Calculated properties

When gaseous SiMe(NCO) (name: (isocyanato)(methyl)silicon) is calculated with ωB97X-D3(BJ), the Si-C distance (center to ligand) is 1.885 Å, the Si-N distance is 1.747 Å and the C-Si-N angle is 97 degrees. When a single gas-phase pair of neutral Cs and Tl atoms (energetically lowest electronic state obtained) is calculated with scalar-relativistic r²SCAN, the highest occupied orbital energy (1.5 Å apart) is -3.30 eV, the highest occupied orbital energy (1.6 Å apart) is -3.24 eV, the highest occupied orbital energy (1.8 Å apart) is -3.09 eV, the highest occupied orbital energy (2 Å apart) is -2.93 eV, the highest occupied orbital energy (2.2 Å apart) is -2.78 eV and the highest occupied orbital energy (2.4 Å apart) is -2.66 eV. When the ligand transfer F* + SiHCl(CH3)2 → Cl* + SiHF(CH3)2, which hands Cl to a top Sn atom (originally bonded to 6 F) on SnF4 surface with (001) orientation (lateral cell area of 1.65 nm²) is calculated with RPBE//r²SCAN+rVV10 (remark: not checked against measurements), the adsorption energy before reaction (negative if bound) is -0.03 eV, the reaction energy (from the separated reactants to the separated products) is -0.54 eV, the reaction energy (from the separated reactants to the adsorbed products, before desorption) is -0.34 eV and the desorption energy of the gaseous product is -0.21 eV. When wurtzite AlN alloyed with In at 33.3% of the cation sites ((0001) film, biaxial strain ε = +1%, one Al32In16N48 quasirandom cell, no domain walls) is calculated with r2SCAN (remark: not checked against measurements), the elastic constant C11 is 312 GPa, the elastic constant C12 is 115 GPa, the elastic constant C13 is 100 GPa, the elastic constant C33 is 309 GPa and the elastic constant C44 is 92 GPa. When a single gas-phase pair of neutral Ar and Mn atoms (for the lowest state found, signed by the polarity of the manganese end) is calculated with scalar-relativistic r²SCAN, the dipole moment (0.2 Å apart) is -1.40 D, the dipole moment (0.25 Å apart) is -4.15 D, the dipole moment (0.3 Å apart) is -4.68 D, the dipole moment (0.35 Å apart) is -3.19 D, the dipole moment (0.4 Å apart) is -0.97 D and the dipole moment (0.45 Å apart) is -0.49 D. When a Zn atom (with a share of the trapped electrons; neighbours O at 2.02, 2.05 and 2.08 Å; nearest metal Ga at 2.53 Å; 1.82 Å from the defect) at an O vacancy (charge 0; the missing O was bonded to 1 In, 1 Ga and 2 Zn; nearest metals Ga at 1.5 Å, Zn at 1.8 Å, In at 2.3 Å, Zn at 2.6 Å and Ga at 3.4 Å) in a-InGaZnO4 (cooling rate 270 K/ps) is calculated with r2SCAN (remark: such values missed their lab check; a learned potential made the glass; the structure isn't a minimum in HSE06; includes a lasting rearrangement of the glass; the sign means little, as η is near 1), the quadrupole coupling C_Q of ⁶⁷Zn is -11.8 MHz and the field-gradient asymmetry η is 0.96. When the reaction [C2H3O2]* + HfCp(OMe)3 → OMe* + [C2H3O2]Hf(C5H5)(OMe)2 (HfCp(OMe)3 = (cyclopentadienyl)trimethoxohafnium) at a full inhibitor layer of acetic acid (bound by AcOH + OH* → C2H3O2* + H2O; 3.4 per nm²), less one molecule per cell, on amorphous SiO2 with 4.1 OH/nm² (1.45 nm² surface unit cell, gas-phase pressure of 10 Pa) is calculated with transition-state theory on optB88-vdW//r²SCAN+rVV10 (remark: not checked against measurements; one patch of a glass that a learned potential made; the slab has a lower form; with estimated vibrations), the log10 of the rate constant of the reaction from the adsorbed state in s⁻¹ (250 °C) is 2.3. When Mo(CO)6 adsorbed at the hydroxylated (001) surface of anatase TiO2, with a terminal OH density of 4.7 nm⁻² (undissociated, 0.78 molecules/nm²) is calculated with HSE06-D3//r²SCAN+rVV10 (remark: not checked against measurements; the real surface's reconstruction is left out), the adsorption energy (negative if bound) is -0.74 eV. We ran r2SCAN on Sb at the coincidence interface of Cu(111) with β-Si3N4(0001) (substituting on the most open Cu site, one solute atom per 0.50 nm², matched at 9:1 surface cells, rotated by 0°, Si3N4 strained by -0.3% and -0.3%) (remark: not checked against measurements; an idealized interface, with no sites tried inside the Si3N4) and found that its segregation energy from a substitutional site in bulk Cu (negative if bound) is -0.62 eV. We ran RPBE ΔSCF on r²SCAN+rVV10 geometries on a surface Ti atom (bonded to 7 Si, and to Cl of the adsorbate; 0.1 Å above the adsorbate-free surface's top heavy atom) beside intact adsorbed AlCl3 on pristine C54 TiSi2(001) (surface concentration Γ = 0.64 nm⁻²) (remark: its lab check passed, but had no case like this; the thin slab distorts; the surface is metastable, as it has a lower form; at best metastable, as a reacted form is lower; a bond of the surface opens) and found that its core-level Ti 2p3/2 binding-energy shift (relative to the substrate's own line) is 0.63 eV. We ran PBEsol on (Zn, O)-codoped zb-GaN (Zn on 8.33% of cation sites, O on 8.33% of anion sites) (zero pressure, one Ga44Zn4N44O4 SQS) (remark: not checked against measurements) and found that its lattice constant a is 4.504 Å. When the reaction CH3CH2CH2* → CH3CHCH2* + H* on Ru/Si-terminated CsCl-type RuSi(110) is calculated with harmonic transition-state theory on rev-vdW-DF2 (remark: this method missed its lab check on barriers), the log10 of the forward rate constant in s⁻¹ (200 °C) is 6.4, the log10 of the forward rate constant in s⁻¹ (300 °C) is 7.6, the log10 of the forward rate constant in s⁻¹ (400 °C) is 8.4 and the log10 of the backward rate constant in s⁻¹ (300 °C, per site at unit coverages) is 5.9. We ran r²SCAN on HSE06 geometries on F on O's site in HfZrO4 (Pc) (polar orthorhombic phase, Hf and Zr in alternate (001) planes, charge 0, spin 1/2, on the O site with 1 Hf and 2 Zr at a mean 2.11 Å, about C1 symmetry, nucleus: Hf with 7 O at 2.04 to 2.27 Å, 3.49 Å from the atom with the most spin) and found that its net spin on the atom (in its Voronoi cell) is 0.008 electrons. When the reaction of adsorbed MoO2Br2 with adsorbed BH2 to form adsorbed MoO2Br and BH2Br on Mo(110) is calculated with rev-vdW-DF2, the Mo-Br distance in the transition state (breaking bond) is 3.62 Å, the Br-B distance in the transition state (forming bond) is 2.26 Å, the magnitude of the transition state's imaginary frequency (rigid slab) is 68 cm-1, the net Bader charge on the adsorbate in the transition state is -2.92 e and the zero-point correction to the forward barrier is 0.00 eV. When a H dopant on an As site in zinc-blende AlAs (#216) (BTE-RTA, T = 300 K, off-centre H with q = +2, n_def = 1 × 10^20 cm^-3, phonon–electron scattering omitted) is calculated with HSE06 (partly with r²SCAN force constants) + T-matrix and Boltzmann transport (remark: the same calculation in r2SCAN missed its lab check on dopants that give free carriers; the defect's scattering is probably a little low), the phonon frequency (below which 50% of the heat is carried) is 1.4 THz and the phonon mean free path (below which 50% of the heat is carried) is 310 nm. When the reaction Zn* + pyridine(g) → Zn(py)* (py = pyridine) at a top Zn atom (originally bonded to 4 Cl) on δ-ZnCl2 cut to expose its (100) plane (lateral cell area of 1.82 nm²) is calculated with r²SCAN+rVV10 (remark: not checked against measurements), the reaction energy of the ligand's uptake is -0.87 eV. We ran r²SCAN on HSE06 geometries on a vacant Zn site in B4 ZnO (charge 0, spin 1, about Cs symmetry, nucleus: Zn with 4 O at 1.94 to 2.00 Å, 2.0 Å from the atom with the most spin, mean of 2 alike, the higher in isotropic coupling's size of 2 such) (remark: the isotropic part lacks core polarization) and found that its isotropic ⁶⁷Zn hyperfine coupling a is -10.2 MHz and its axial ⁶⁷Zn hyperfine coupling b (A∥ = a + 2b) is -1.13 MHz. We ran r²SCAN + one-dimensional multiphonon theory with HSE06 coupling on interstitial Ir in 4H-SiC (P63mc) (net spin 1 μB at charge +2 and 0 μB at charge +1, in a metastable form at charge +1) (remark: one charge is never the lowest (negative U); a lower electronic state was found; such values missed their lab check badly, and real capture can be far faster) and found that its direct multiphonon capture cross-section at 300 K (hole capture at charge +1) is 1.1e-18 cm². When an F atom (in F5Mo; bonded to Mo) of the adsorbed product of the step MoF6 → MoF5* + F* on bare (0001)-oriented cobalt surface (surface concentration Γ = 1.19 nm⁻²) is calculated with r²SCAN on r²SCAN+rVV10 geometries (remark: the product may have lower forms), the Bader charge of F (ground state) is -0.58 e, the Bader charge of F (with the core hole, counting its charge) is 0.03 e and the adsorbate's gain of Bader electrons with the core hole (which overstates the charge transfer) is 0.85. We ran r²SCAN+rVV10 on wurtzite GaN alloyed with La at 33.3% of the cation sites ((0001) thin film, in-plane biaxial strain +1%, one Ga32La16N48 quasirandom supercell, homogeneous ferroelectric switching along the path through the planar h-BN-like configuration) and found that its mean travel of the anions relative to the cations is 1.256 Å and its effective charge of an anion over its travel is -3.01 e. We ran PBEsol on r²SCAN+rVV10 geometries on a shorted capacitor of wurtzite Al0.67Sc0.33N (0001) between Ti-ended TiN(111) electrodes (8 cation planes thick, ordered alloy with zigzag chains of the rarer cation, rock-salt TiN strained to fit the film, abrupt single-domain model, with 2/3 N added for each outermost cation at its top interface) (remark: not checked against measurements; the electrode is strained by up to 5.6%; an electrode reconstructed; such voltages were far off in lab checks, mostly with the wrong sign) and found that its built-in voltage (top electron barrier minus bottom, at zero displacement field) is 0.60 V. We ran ωB97X-D3(BJ) on gaseous Ru(NMe2)3⁺ (singlet, cation of: tris(dimethylamido)ruthenium) and found that its shortest Ru-N distance (center to ligand) is 1.813 Å, its longest Ru-N distance (center to ligand) is 1.826 Å, its smallest N-Ru-N angle is 112 degrees and its largest N-Ru-N angle is 113 degrees. We ran RPBE ΔSCF on r²SCAN+rVV10 geometries on a Zn atom (in C2H5Zn; bonded to C, and to 3 Ir of the surface) of reacted ZnEt2 (split into C2H5Zn (on Ir) and C2H5 (on Ir)) on (111) surface of iridium with 25% of its fcc hollows occupied by oxygen in a 2×2 superstructure (surface concentration Γ = 0.98 nm⁻²) (remark: not checked against measurements; other products may be lower) and found that its core-level Zn 2p3/2 binding-energy shift (relative to Zn bonded to 2 C in gaseous ZnEt2, after adding the adsorbate-free surface's work function) is -1.88 eV. When a C dopant on a Sb site in alpha-Sb2Te3 is calculated with DD-RSH-CAM (remark: a charge may not be stable; this method missed its lab check), the highest stable charge is 1 e.